Calculations on Al8Pd4Th (space group I4/mmm) with PET-OMat-S (machine-learned potential) yield a VRH shear modulus G of 64.60 GPa, a Young's modulus E in the Hill approximation of 164.6 GPa, a second-order elastic constant C11 of 226.0 GPa, a second-order elastic constant C12 of 76.42 GPa, a second-order elastic constant C13 of 69.17 GPa and a second-order elastic constant C33 of 212.0 GPa.